Simulation summary

r2SCAN + SOC predicts that Ag2BaS2 in P-3m1, No. 164 has a undoped carriers of each sign (900 K) of 1.2e+16 per cm³. r2SCAN + SOC gives ZrAl3-type InPd3 in I4/mmm, No. 139 (remark: The undoped crystal's own electrons and holes change the coefficient by 10 μV/K or more up to 10²¹ per cm³ at 300 K, up to 10²¹ at 600 K and up to 10²¹ at 900 K, and the second set's often at heavier doping and lower temperature too. Those values, of which some even have their sign reversed, hang on the overlap, and on giving electrons and holes the same relaxation time) a undoped carriers of each sign (300 K) of 1e+21 per cm³, a undoped carriers of each sign (600 K) of 1.1e+21 per cm³ and a undoped carriers of each sign (900 K) of 1.3e+21 per cm³. HSE06 + SOC gives TiS in P-6m2 a undoped carriers of each sign (300 K) of 3.2e+20 per cm³, a undoped carriers of each sign (600 K) of 3.8e+20 per cm³ and a undoped carriers of each sign (900 K) of 4.8e+20 per cm³. r2SCAN + SOC gives BaCu2O4 in I41/a (remark: The undoped crystal's own electrons and holes change the coefficient by 10 μV/K or more up to 10¹⁸ per cm³ at 600 K and up to 10²⁰ at 900 K, and the second set's often at heavier doping and lower temperature too. Those values hang on the gap, and on giving electrons and holes the same relaxation time. r2SCAN usually makes a gap too narrow. HSE06 gives these bands a gap of 2.22 eV; The holes are so heavy that they may hop rather than move in bands, which the calculation assumes) a undoped carriers of each sign (600 K) of 3.2e+17 per cm³ and a undoped carriers of each sign (900 K) of 1.1e+19 per cm³. r2SCAN + SOC gives AuSr2As in Fm-3m, No. 225 (remark: The undoped crystal's own electrons and holes change the coefficient by 10 μV/K or more up to 10¹⁸ per cm³ at 600 K and up to 10¹⁹ at 900 K, and the second set's often at heavier doping and lower temperature too. Those values hang on the gap, and on giving electrons and holes the same relaxation time. r2SCAN usually makes a gap too narrow. HSE06 gives these bands a gap of 0.72 eV) a undoped carriers of each sign (600 K) of 1.2e+17 per cm³ and a undoped carriers of each sign (900 K) of 2.4e+18 per cm³. HSE06 + SOC gives ordered CdTe0.5Se0.5 in I-42d, No. 122 a undoped carriers of each sign (900 K) of 6.5e+15 per cm³. r2SCAN + SOC gives HfP2 in Pnma, No. 62 (remark: The undoped crystal's own electrons and holes change the coefficient by 10 μV/K or more up to 10²¹ per cm³ at 300 K, up to 10²¹ at 600 K and up to 10²¹ at 900 K, and the second set's often at heavier doping and lower temperature too. Those values, of which some even have their sign reversed, hang on the overlap, and on giving electrons and holes the same relaxation time. r2SCAN can close a real gap. HSE06 gives these bands no gap) a undoped carriers of each sign (300 K) of 4.4e+20 per cm³, a undoped carriers of each sign (600 K) of 4.9e+20 per cm³ and a undoped carriers of each sign (900 K) of 5.7e+20 per cm³. r2SCAN + SOC gives MgBaGe in P4/nmm, No. 129 (remark: The undoped crystal's own electrons and holes change the coefficient by 10 μV/K or more up to 10²⁰ per cm³ at 300 K, up to 10²⁰ at 600 K and up to 10²¹ at 900 K, and the second set's often at heavier doping and lower temperature too. Those values hang on the overlap, and on giving electrons and holes the same relaxation time. r2SCAN can close a real gap. HSE06 gives these bands no gap) a undoped carriers of each sign (300 K) of 1.6e+20 per cm³, a undoped carriers of each sign (600 K) of 1.7e+20 per cm³ and a undoped carriers of each sign (900 K) of 2e+20 per cm³. HSE06 + SOC predicts that RhNbGe in Pnma, No. 62 has a undoped carriers of each sign (300 K) of 4e+20 per cm³, a undoped carriers of each sign (600 K) of 5e+20 per cm³ and a undoped carriers of each sign (900 K) of 6.8e+20 per cm³. r2SCAN + SOC predicts that GaPtCuO4 in Imma, No. 74 (remark: The undoped crystal's own electrons and holes change the coefficient by 10 μV/K or more up to 10¹⁹ per cm³ at 600 K and up to 10²⁰ at 900 K, and the second set's often at heavier doping and lower temperature too. Those values, of which some even have their sign reversed, hang on the gap, and on giving electrons and holes the same relaxation time. r2SCAN usually makes a gap too narrow. HSE06 gives these bands a gap of 1.43 eV; The holes are so heavy that they may hop rather than move in bands, which the calculation assumes) has a undoped carriers of each sign (300 K) of 6.6e+15 per cm³, a undoped carriers of each sign (600 K) of 2.6e+18 per cm³ and a undoped carriers of each sign (900 K) of 3e+19 per cm³. r2SCAN + SOC gives zinc-blende InP in F-43m a undoped carriers of each sign (600 K) of 4.3e+14 per cm³ and a undoped carriers of each sign (900 K) of 2.7e+16 per cm³. HSE06 + SOC gives Te2Se in R3m a undoped carriers of each sign (300 K) of 3.4e+15 per cm³, a undoped carriers of each sign (600 K) of 7e+17 per cm³ and a undoped carriers of each sign (900 K) of 6.4e+18 per cm³. HSE06 + SOC gives HgCdTeSe in R3m a undoped carriers of each sign (300 K) of 8.8e+16 per cm³, a undoped carriers of each sign (600 K) of 9.7e+17 per cm³ and a undoped carriers of each sign (900 K) of 3.2e+18 per cm³. HSE06 + SOC predicts that AlGaMgTe4 in I-4, No. 82 has a undoped carriers of each sign (900 K) of 4.1e+14 per cm³. r2SCAN + SOC gives Zn2CuSr2P3 in P63/mmc, No. 194 (remark: The undoped crystal's own electrons and holes change the coefficient by 10 μV/K or more up to 10¹⁹ per cm³ at 600 K and up to 10²⁰ at 900 K, and the second set's often at heavier doping and lower temperature too. Those values hang on the gap, and on giving electrons and holes the same relaxation time. r2SCAN usually makes a gap too narrow. HSE06 gives these bands a gap of 0.81 eV) a undoped carriers of each sign (300 K) of 2.6e+16 per cm³, a undoped carriers of each sign (600 K) of 2.5e+18 per cm³ and a undoped carriers of each sign (900 K) of 1.6e+19 per cm³. r2SCAN + SOC predicts that 2H-GaAgO2 (remark: The undoped crystal's own electrons and holes change the coefficient by 10 μV/K or more up to 10¹⁸ per cm³ at 900 K, and the second set's often at heavier doping and lower temperature too. Those values hang on the gap, and on giving electrons and holes the same relaxation time. r2SCAN usually makes a gap too narrow. HSE06 gives these bands a gap of 2.05 eV) has a undoped carriers of each sign (900 K) of 1.9e+17 per cm³.